Simulation summary

When the (0001) surface plane of hexagonal Ir2 Ru1 Zn9 in P6<sub>3</sub>/mmc, #194 (slab: large) is calculated with the study of adsorption in HSE06 (starting from r2SCAN's structures), the C adsorption energy (HSE06) is 3.78 eV, the energy of adsorption of CH<sub>3</sub> from the Heyd–Scuseria–Ernzerhof (HSE06) functional is 0.81 eV and the difference in adsorption energy (C minus CH<sub>3</sub>) at the HSE06 level is 2.98 eV.
When the (100) surface plane of orthorhombic B2 C2 Mg1 in Pnnm, #58 is calculated with the study of adsorption in HSE06 (starting from r2SCAN's structures), the C adsorption energy (HSE06) is 4.68 eV.